DFT results

Formula  Case  Functional  Remark  Breaking Si-H bond distance at the TS [Å]  ν‡ (magnitude of the imaginary frequency, fixed slab) [cm-1]  net adsorbate charge at the transition state from Bader analysis [e]  ZPE correction to E_a,fwd [eV]
the reaction SiH3N(CH3)2* → SiH2N(CH3)2* + H* on Si-terminated PtSi(011) (axes b < a < c) precovered with 3.8 N(CH3)2 per nm²  1.58 nm² cell  rev-vdW-DF2  -  1.61  354  -0.24  -0.09
SiH2Cl2(ads) → SiHCl2(ads) + H(ads) on Si-terminated TaSi2(10-12), N(CH3)2-precovered at 3.9 nm⁻²  surface cell area 1.53 nm²  rev-vdW-DF2  the layer rearranges into a higher form than its reference, and a lower one may exist; getting through the layer probably has a higher barrier  2.01  149  -0.91  -0.09
dissociation of adsorbed SiH3OCH3 into adsorbed SiH2OCH3 and adsorbed H on the Si-terminated (021) surface of ZrSi2 (c < a < b setting)  -  rev-vdW-DF2  -  1.70  363  -0.50  -0.05